Computed values

r²SCAN gives CaTiVO5 (Pmn21) a formation energy from the elements of -3.15 eV per atom.
r²SCAN gives Sr2GaOsO6 (P4/mmm) a formation energy from the elements of -2.27 eV per atom.
As measured, Ca(OH)2 (rhombic) has a formation enthalpy of -235.8 kcal/mol. GGA-PBE gives calcium hydroxide (Ca(OH)2) (Pnma) a formation energy from the elements of -1.86 eV per atom.
r²SCAN gives Ti4MoAl5 (P4/m) a formation energy from the elements of -0.41 eV per atom.